DFT results

We ran r2SCAN+rVV10 on the band of the Si-O stretch of OH bonded to Si (mixed with the bend of OH bonded to Si; the lower in wavenumber of 2 such; one mode per cell) at the reacting site after the step H2O(g) → OH* + H* (at the two atoms of one dimer (bare Si and bare Si)) on clean, 2×1-reconstructed (001) face of silicon (in-plane cell area of 2.4 nm²) (remark: not checked against measurements; this method's intensities are noisy on Si and Ge, and weak ones by twofold or more; the product may have lower forms) and found that its absolute IR intensity A per cell (E-field perpendicular to the surface) is 84 km/mol.
When the band of the symmetric Si-H stretch of SiH3 bonded to Si (one mode per cell) at the reacting site after the step SiH4(g) → SiH3* + H* (at the two atoms of one dimer (bare Si and bare Si)) on clean Si0.75Ge0.25(001)-2×1 (in-plane cell area of 2.4 nm²) is calculated with DFT-PBEsol (remark: not checked against measurements; the product may have lower forms), the absolute IR intensity A per cell (E-field perpendicular to the surface) is 9.2 km/mol.
We ran DFT-PBEsol on the band of the wag of CH2 bonded to C and S (mixed with the rock of CH3 bonded to C; one mode per cell) at the reacting site after the step OH* + EtSH → SEt* + H2O on hydroxylated m-HfO₂(-111) (2.3 terminal OH and 2.3 μ-OH per nm²) (in-plane cell area of 1.3 nm²) (remark: not checked against measurements; the product may have lower forms) and found that its absolute IR intensity A per cell (E-field perpendicular to the surface) is 4.1 km/mol.
When the band of the Si-O stretch of OH bonded to Si (mixed with the motion of the slab's own bonds; the higher in wavenumber of 2 such; one mode per cell) at the reacting site after the step O-H* + MoOCl4 → O-MoOCl3* + HCl on α-cristobalite SiO₂(101) slab bearing 4.9 single silanols (≡Si-OH) per square nanometer of surface (in-plane cell area of 1.6 nm²) is calculated with r2SCAN+rVV10 (remark: not checked against measurements; the product may have lower forms), the absolute IR intensity A per cell (E-field perpendicular to the surface) is 200 km/mol.
When the band of the rock of NH3 bonded to Ga (mixed with the rock of NH2 bonded to Ga; wag of NH2 bonded to Ga; the lower in wavenumber of 2 such; 5 modes per cell) on (0001) surface of GaN with three quarters of the outermost gallium atoms bonded to NH₂ and the remainder to NH₃ (in-plane cell area of 1.0 nm²) is calculated with rev-vdW-DF2 (remark: not checked against measurements; the slab has an unscreened polarization field), the absolute IR intensity A per cell (E-field perpendicular to the surface) is 9.7 km/mol.
We ran rev-vdW-DF2 on the band of the symmetric Si-C stretch of CH3 bonded to Si (one mode per cell) at the reacting site after the step Si-H* + SiMe3(NMe2) → Si-SiMe3* + HNMe2 on (0001) face of 4H-SiC with each surface silicon capped by a single hydrogen atom (in-plane cell area of 1.0 nm²) (remark: not checked against measurements; the product may have lower forms) and found that its absolute IR intensity A per cell (E-field perpendicular to the surface) is 2.3 km/mol.
We ran DFT-PBEsol on the band of the symmetric Si-H stretch of SiH3 bonded to Si (one mode per cell) at the reacting site after the step SiH4(g) → SiH3* + H* (at the two atoms of one dimer (bare Si and bare Si)) on clean Si0.5Ge0.5(001)-2×1 (in-plane cell area of 2.5 nm²) (remark: not checked against measurements; the product may have lower forms; rough, from few k-points) and found that its I_IR per cell (in-plane, x + y) is 56 km/mol.
We ran rev-vdW-DF2 on the band of the in-plane vibration of H bonded to three Ru (the lower in wavenumber of 2 such; one mode per cell) at the reacting site after the step EtSH → SEt* + H* (EtSH dissociates at a bond to H) on pristine Ru(0001) slab (in-plane cell area of 1.0 nm²) (remark: not checked against measurements; the product may have lower forms) and found that its absolute IR intensity A per cell (E-field perpendicular to the surface) is 0.1 km/mol.
When the band of the symmetric N-H stretch of weakly hydrogen-bonded NH2 bonded to Si (4 modes per cell) at the reacting site before the step N-H* + SiMe3(NMe2) → N-SiMe2(NMe2)* + CH4 on β-Si₃N₄(0001) with 6.0 NH₂/nm² and 6.0 NH/nm² (in-plane cell area of 1.5 nm²) is calculated with DFT-PBEsol (remark: not checked against measurements; rough, from few k-points), the I_IR per cell (in-plane, x + y) is 1000 km/mol.
We ran r2SCAN+rVV10 on the band of the Ta-O stretch of OH bonded to Ta (the higher in wavenumber of 2 such; 3 modes per cell) on amorphous Ta₂O₅ with 4.7 OH/nm² (in-plane cell area of 1.3 nm²) (remark: not checked against measurements; one small patch, and a learned potential made the glass) and found that its absolute IR intensity A per cell (E-field perpendicular to the surface) is 180 km/mol.
We ran DFT-PBEsol on the band of the Si-N stretch of NH bonded to Al and Si (mixed with the skeletal bend at Si bonded to three C and N; bend of NH bonded to three Al; one mode per cell) at the reacting site after the step N-H* + SiMe3(NMe2) → N-SiMe3* + HNMe2 on saturated AlN(10-10) with one Al–NH₂ bond per topmost Al and one N–H bond per topmost N (in-plane cell area of 0.9 nm²) (remark: not checked against measurements; the product may have lower forms; rough, from few k-points) and found that its I_IR per cell (in-plane, x + y) is 5.9 km/mol.
When the band of the torsion of SH2 bonded to Zn (2 modes per cell) on zinc-blende ZnS(110), with one H2S for each top Zn, a third of them split into SH and H (1.2 nm² cell) is calculated with rev-vdW-DF2 (remark: not checked against measurements), the absolute IR intensity A per cell (E-field perpendicular to the surface) is 4.4 km/mol.
When the band of the O-H stretch of OH bonded to Mo and Zn (one mode per cell) at the reacting site after the step O-H* + MoO2Cl2 → O-MoO2Cl* + HCl on hydroxylated (0001) face of wurtzite-phase ZnO with bridging OH at an areal density of 5.6 nm⁻² (in-plane cell area of 1.1 nm²) is calculated with r2SCAN+rVV10 (remark: not checked against measurements; the slab has an unscreened polarization field; the product may have lower forms), the absolute IR intensity A per cell (E-field perpendicular to the surface) is 0.3 km/mol.
When the band of the torsion of CH3 bonded to N (4 modes per cell) at the reacting site after the step Ge-H* + Hf(NEtMe)4 → Ge-Hf(NEtMe)3* + HNEtMe on H/Ge(100)-(2×1) at 1 ML coverage (one H on each dimerized Ge) (in-plane cell area of 1.3 nm²) is calculated with DFT-PBEsol (remark: not checked against measurements; the product may have lower forms; rough, from few k-points), the I_IR per cell (in-plane, x + y) is 7.9 km/mol.
When the band of the symmetric Ti-O stretch of O bonded to three Ti (mixed with the motion of the slab's own bonds; the 3rd highest in wavenumber of 3 such; 2 modes per cell) on TiN(111), with a full layer of O in the places of the next N (0.9 nm² cell) is calculated with DFT-PBEsol (remark: not checked against measurements; an idealized termination; less sure, as it couples to atoms that were held), the absolute IR intensity A per cell (E-field perpendicular to the surface) is 0.0 km/mol.
We ran DFT-PBEsol on the band of the bend of PH bonded to Ga, In and P (the higher in wavenumber of 2 such; one mode per cell) at the reacting site before the step PH3(g) + H* → PH2* + H2(g) (at a surface P atom; with one H on each dimer) on H-covered In0.5Ga0.5P(001)-2×2 (1.3 nm² cell) (remark: not checked against measurements; rough, from few k-points) and found that its I_IR per cell (in-plane, x + y) is 110 km/mol.
We ran rev-vdW-DF2 on the band of the Si-O stretch of O bonded to Al and Si (mixed with the Al-O stretch of O bonded to Al and Si; one mode per cell) at the reacting site after the step O-H* + SiMe3(NMe2) → O-SiMe3* + HNMe2 on amorphous Al₂O₃ with 7.2 OH/nm² (in-plane cell area of 1.1 nm²) (remark: not checked against measurements; one small patch, and a learned potential made the glass; the product may have lower forms) and found that its absolute IR intensity A per cell (E-field perpendicular to the surface) is 160 km/mol.